DFT results

Within Boltzmann transport at a constant relaxation time (r2SCAN's bands fitted to HSE06's, with spin-orbit coupling), cubic silver astatide (F-43m) is found to have a ratio of the maximum n-type power factor along the best axis to the worst-axis power factor at the same carrier concentration and 300 K of 1.0, a peak σS² along the most favourable axis relative to σS² along the least favourable axis at equal p-type doping (300 K) of 1.0 and a Fermi surface complexity factor at 300 K for a hole concentration of 10²⁰ cm⁻³ of 1.6.